Calculated properties

| formula | case | method | remark | result |
|---|---|---|---|---|
| reaction Cu(Me-amd)* → Cu(CH3NC(CH3)NCH2)* + H* on Al-terminated θ-CuAl2(001) precovered with 16.4 H per nm² | 1.46 nm² cell, Me-amd: N,N'-dimethylacetamidinate | harmonic transition-state theory on optB88-vdW//rev-vdW-DF2 | the same calculation in rev-vdW-DF2 missed its lab check on clean surfaces' barriers; the surface itself rearranges; the layer rearranges into a higher form than its reference, and a lower one may exist; an adsorbed state may be short-lived; it may split as it lands; the barrier may be too high, as the path starts above the reactants' lowest state; the search may have missed a lower arrangement of the layer; may include a further rebuilding of the surface; may be too fast, as any rise to the separated fragments isn't counted | log10 of the forward rate constant in s⁻¹ (200 °C) 0.7; log10 of the forward rate constant in s⁻¹ (300 °C) 2.7; log10 of the forward rate constant in s⁻¹ (400 °C) 4.2 |
| reaction MoH2Cp2* → MoH2(Cp)* + (Cp)* on Mo(110) precovered with 1.7 (Cp) per nm² | 1.75 nm² of surface per periodic cell | harmonic transition-state theory on optB88-vdW//rev-vdW-DF2 | the same calculation in rev-vdW-DF2 missed its lab check on clean surfaces' barriers; an adsorbate's ring lies on the surface, and has nearly left its metal; may be too fast, as any rise to the separated fragments isn't counted | log10 of the forward rate constant in s⁻¹ (200 °C) 10.0; log10 of the forward rate constant in s⁻¹ (300 °C) 10.6; log10 of the forward rate constant in s⁻¹ (400 °C) 10.9 |
| bond-breaking step N2O* → N2* + O* on chlorine-precovered iridium (111), 7.8 Cl nm⁻² | 1.03 nm² of surface per periodic cell | harmonic transition-state theory on RPBE//rev-vdW-DF2 | the layer rearranges into a higher form than its reference, and a lower one may exist; the search may have missed a lower arrangement of the layer | log10 of the forward rate constant in s⁻¹ (200 °C) -4.2; log10 of the forward rate constant in s⁻¹ (300 °C) -1.7; log10 of the forward rate constant in s⁻¹ (400 °C) 0.1; log10 of the backward rate constant in s⁻¹ (300 °C, per site at unit coverages) -3.3; log10 of the reaction probability per collision from the gas (300 °C, if the layer doesn't block it) -16.7 |
| N2H4(ads) → NH2NH(ads) + H(ads) on Ru(10-15) at a C2H5 precoverage of 5.9 nm⁻² | 1.35 nm² of surface per periodic cell | harmonic transition-state theory on optB88-vdW//rev-vdW-DF2 | the same calculation in rev-vdW-DF2 missed its lab check on clean surfaces' barriers; the layer has a lower arrangement that the search missed; the barrier may be too high, as the path starts above the reactants' lowest state; the search may have missed a lower arrangement of the layer | log10 of the forward rate constant in s⁻¹ (200 °C) 4.7; log10 of the forward rate constant in s⁻¹ (300 °C) 6.0; log10 of the forward rate constant in s⁻¹ (400 °C) 6.9 |
| RhCl(CO)(ads) → Rh(CO)(ads) + Cl(ads) on the Rh(100) surface | - | harmonic transition-state theory on RPBE//rev-vdW-DF2 | - | log10 of the forward rate constant in s⁻¹ (200 °C) 8.7; log10 of the forward rate constant in s⁻¹ (300 °C) 9.3; log10 of the forward rate constant in s⁻¹ (400 °C) 9.7; log10 of the backward rate constant in s⁻¹ (300 °C, per site at unit coverages) 11.4 |
| Si2H6* → SiH3SiH2* + H* on Co/Si-terminated CoSi(100) with 4.3 preadsorbed PF3 per nm² | 1.17 nm² of surface per periodic cell | harmonic transition-state theory on optB88-vdW//rev-vdW-DF2 | the same calculation in rev-vdW-DF2 missed its lab check on clean surfaces' barriers | log10 of the forward rate constant in s⁻¹ (200 °C) 10.6; log10 of the forward rate constant in s⁻¹ (300 °C) 10.9; log10 of the forward rate constant in s⁻¹ (400 °C) 11.2; log10 of the backward rate constant in s⁻¹ (300 °C, per site at unit coverages) 13.1; log10 of the reaction probability per collision from the gas (300 °C, if the layer doesn't block it) 0.0 |
| CH3NCH* → CH3NC* + H* on Al/Ru-terminated RuAl(110) | - | harmonic transition-state theory on r2SCAN+rVV10//rev-vdW-DF2 | the same calculation in rev-vdW-DF2 missed its lab check on barriers; the slab's lower magnetic state isn't used | log10 of the forward rate constant in s⁻¹ (200 °C) 8.8; log10 of the forward rate constant in s⁻¹ (300 °C) 9.9; log10 of the forward rate constant in s⁻¹ (400 °C) 10.6; log10 of the backward rate constant in s⁻¹ (300 °C, per site at unit coverages) 6.1 |
| surface step [CH3][N]1[Si]2[N]([CH3])[C]12[CH3]* → cyclo[C(CH3)(NCH3)N(CH3)Si]* on Ni(111) | - | harmonic transition-state theory on rev-vdW-DF2 | this method missed its lab check on barriers; further bonds break past the saddle | log10 of the forward rate constant in s⁻¹ (200 °C) 2.7; log10 of the forward rate constant in s⁻¹ (300 °C) 4.0; log10 of the forward rate constant in s⁻¹ (400 °C) 5.0 |
| reaction SiH3N(CH3)2* → SiH2N(CH3)2* + H* on Si-terminated PtSi(011) (axes b < a < c) precovered with 3.8 CH2CHCH2 per nm² | 1.58 nm² of surface per periodic cell | harmonic transition-state theory on optB88-vdW//rev-vdW-DF2 | the same calculation in rev-vdW-DF2 missed its lab check on clean surfaces' barriers; may be too fast, as any rise to the separated fragments isn't counted | log10 of the forward rate constant in s⁻¹ (200 °C) 5.1; log10 of the forward rate constant in s⁻¹ (300 °C) 5.9; log10 of the forward rate constant in s⁻¹ (400 °C) 6.4 |
| the reaction MoH* → Mo* + H* on Mo/Si-terminated tetragonal MoSi2(110) | - | harmonic transition-state theory on optB88-vdW//rev-vdW-DF2 | the same calculation in rev-vdW-DF2 missed its lab check on barriers | log10 of the forward rate constant in s⁻¹ (200 °C) 9.7; log10 of the forward rate constant in s⁻¹ (300 °C) 10.3; log10 of the forward rate constant in s⁻¹ (400 °C) 10.7; log10 of the backward rate constant in s⁻¹ (300 °C, per site at unit coverages) 12.3 |
| reaction Co(acac)2* → Co(CH3C(O)CHC(CH2)O)(acac)* + H* on Si-terminated CoSi2(111) precovered with 4.0 CH3 per nm² | 1.49 nm² cell, acac: acetylacetonate | harmonic transition-state theory on rev-vdW-DF2 | this method missed its lab check on clean surfaces' barriers; the surface itself rearranges; may be too fast, as any rise to the separated fragments isn't counted | log10 of the forward rate constant in s⁻¹ (200 °C) 10.0; log10 of the forward rate constant in s⁻¹ (300 °C) 10.8; log10 of the forward rate constant in s⁻¹ (400 °C) 11.3; log10 of the reaction probability per collision from the gas (300 °C, if the layer doesn't block it) 0.0 |
| COH* → CO* + H* on Si/Ti-terminated Ti5Si3(0001) | - | harmonic transition-state theory on r2SCAN+rVV10//rev-vdW-DF2 | the same calculation in rev-vdW-DF2 missed its lab check on barriers; run without spin, with rev-vdW-DF2's change with spin added; the program warned about an electronic state | log10 of the forward rate constant in s⁻¹ (200 °C) 11.1; log10 of the forward rate constant in s⁻¹ (300 °C) 11.5; log10 of the forward rate constant in s⁻¹ (400 °C) 11.8; log10 of the backward rate constant in s⁻¹ (300 °C, per site at unit coverages) -7.9 |
| the reaction Al(CH3)2Cl* → Al(CH3)Cl* + CH3* on Al/Sc-terminated Al3Sc(111) precovered with 2.5 (MeCp) per nm² | 2.03 nm² cell | harmonic transition-state theory on r2SCAN+rVV10//rev-vdW-DF2 | the same calculation in rev-vdW-DF2 missed its lab check on clean surfaces' barriers; the surface itself rearranges; the layer rearranges into a higher form than its reference, and a lower one may exist; may include a further rebuilding of the surface; may be too fast, as any rise to the separated fragments isn't counted | log10 of the forward rate constant in s⁻¹ (200 °C) 6.2; log10 of the forward rate constant in s⁻¹ (300 °C) 7.3; log10 of the forward rate constant in s⁻¹ (400 °C) 8.0 |
| the reaction SiH3N(CH3)2* → SiH2N(CH3)2* + H* on Ni/Si-terminated NiSi(111) precovered with 1.9 (Cp) per nm² | 1.54 nm² cell | harmonic transition-state theory on r2SCAN+rVV10//rev-vdW-DF2 | the same calculation in rev-vdW-DF2 missed its lab check on clean surfaces' barriers; an adsorbed state may be short-lived; the saddle has no imaginary mode on a rigid slab; the saddle is mainly another motion than the bond's breaking; may be too fast, as any rise to the separated fragments isn't counted | log10 of the forward rate constant in s⁻¹ (200 °C) 11.5; log10 of the forward rate constant in s⁻¹ (300 °C) 11.7; log10 of the forward rate constant in s⁻¹ (400 °C) 11.8 |
| the reaction Ti(N(CH3)2)3(Cp)* → Ti(N(CH3)2)3* + (Cp)* on Si/Ti-terminated C54-TiSi2(131) (axes a < b < c) | - | harmonic transition-state theory on RPBE//rev-vdW-DF2 | an adsorbate's ring lies on the surface, and has nearly left its metal; the reactant is unbound in this method, so this means little | log10 of the forward rate constant in s⁻¹ (200 °C) 10.8; log10 of the forward rate constant in s⁻¹ (300 °C) 11.1; log10 of the forward rate constant in s⁻¹ (400 °C) 11.3 |
| reaction acac* → CH3C(O)CHC(CH2)O* + H* on Al-terminated NiAl(100) | acac: acetylacetonate | harmonic transition-state theory on rev-vdW-DF2 | this method missed its lab check on barriers | log10 of the forward rate constant in s⁻¹ (200 °C) 6.4; log10 of the forward rate constant in s⁻¹ (300 °C) 7.5; log10 of the forward rate constant in s⁻¹ (400 °C) 8.4; log10 of the backward rate constant in s⁻¹ (300 °C, per site at unit coverages) -0.5 |
| reaction SiH2Cl2* → SiH2Cl* + Cl* on Si-terminated IrSi(011) (axes b < a < c) precovered with 8.9 Cl per nm² | 1.57 nm² of surface per periodic cell | harmonic transition-state theory on optB88-vdW//rev-vdW-DF2 | the same calculation in rev-vdW-DF2 missed its lab check on clean surfaces' barriers; the layer rearranges into a higher form than its reference, and a lower one may exist | log10 of the forward rate constant in s⁻¹ (200 °C) 0.9; log10 of the forward rate constant in s⁻¹ (300 °C) 2.6; log10 of the forward rate constant in s⁻¹ (400 °C) 3.9; log10 of the backward rate constant in s⁻¹ (300 °C, per site at unit coverages) 5.8; log10 of the reaction probability per collision from the gas (300 °C, if the layer doesn't block it) -9.9 |
| the reaction cyclo[C(CH3)CH2CH2CH2CH2]* → cyclo[C(CH3)CH2CH2CH2CH]* + H* on Sc/Si-terminated ScSi(010) (axes c < a < b) | - | harmonic transition-state theory on r2SCAN+rVV10//rev-vdW-DF2 | the same calculation in rev-vdW-DF2 missed its lab check on barriers | log10 of the forward rate constant in s⁻¹ (200 °C) 5.3; log10 of the forward rate constant in s⁻¹ (300 °C) 6.7; log10 of the forward rate constant in s⁻¹ (400 °C) 7.7; log10 of the backward rate constant in s⁻¹ (300 °C, per site at unit coverages) 7.0 |
| dissociation step MoP(PF3)3(ad) → MoP(PF3)2(ad) + PF3(ad) on β-Mo2N(001) with mixed Mo/N termination | - | harmonic transition-state theory on RPBE//rev-vdW-DF2 | the program warned about an electronic state; only an estimate, as no saddle converged | log10 of the forward rate constant in s⁻¹ (200 °C) 4.1; log10 of the forward rate constant in s⁻¹ (300 °C) 5.5; log10 of the forward rate constant in s⁻¹ (400 °C) 6.5; log10 of the backward rate constant in s⁻¹ (300 °C, per site at unit coverages) 10.1 |
| dissociation of CHOH* into HCO* and H* on N-terminated ε-TaN(10-11) | - | harmonic transition-state theory on r2SCAN+rVV10//rev-vdW-DF2 | the same calculation in rev-vdW-DF2 missed its lab check on barriers | log10 of the forward rate constant in s⁻¹ (200 °C) 9.1; log10 of the forward rate constant in s⁻¹ (300 °C) 9.7; log10 of the forward rate constant in s⁻¹ (400 °C) 10.2; log10 of the backward rate constant in s⁻¹ (300 °C, per site at unit coverages) -9.4 |
| the reaction Hf(N(CH3)2)3(NH3)(Cp)* → Hf(HN(CH3)2)(N(CH3)2)2(NH2)(Cp)* on Hf/N-terminated HfN(100) | - | harmonic transition-state theory on optB88-vdW//rev-vdW-DF2 | the same calculation in rev-vdW-DF2 missed its lab check on barriers; a much lower path may exist | log10 of the forward rate constant in s⁻¹ (200 °C) -5.1; log10 of the forward rate constant in s⁻¹ (300 °C) -1.9; log10 of the forward rate constant in s⁻¹ (400 °C) 0.3; log10 of the backward rate constant in s⁻¹ (300 °C) -8.9 |
| bond scission in Al(C2H5)3* to give Al(C2H5)2* and C2H5* on Al-terminated Al3Ta(110) with a pre-existing Cl adlayer of 7.2 atoms per nm² | 1.4 nm² of surface per periodic cell | harmonic transition-state theory on optB88-vdW//rev-vdW-DF2 | the same calculation in rev-vdW-DF2 missed its lab check on clean surfaces' barriers; the surface itself rearranges; the layer rearranges into a lower form than its reference; the barrier may be far too high, as the path may not begin at the reactant's lowest pose; counts from the reactant's rearranged layer; the top may be too high, as its layer is in a higher form than the reactant's; may include a further rebuilding of the surface; may be too fast, as any rise to the separated fragments isn't counted | log10 of the forward rate constant in s⁻¹ (200 °C) 4.6; log10 of the forward rate constant in s⁻¹ (300 °C) 5.8; log10 of the forward rate constant in s⁻¹ (400 °C) 6.6 |